cubic Ca2PdAu (space group Fm-3m) was studied in HSE06, where its calculated Eg equals 0.0 eV.

Within HSE06, the (110) surface of PdCuZnAl (space group F-43m) (8.4 Å film) is found to have a calculated Eg of 0.0 eV.

The (010) facet of monoclinic Fe5Ni (space group C2/m) (film thickness 3.6 Å) was studied in HSE06 (remark: not the ground state), where its calculated Eg equals 0.0 eV.

A two-dimensional crystal of orthorhombic ZrSnS2Se2 (space group Pmn21) (thickness of 2 layers) was studied in HSE06+D3(BJ), where its calculated Eg equals 0.7 eV.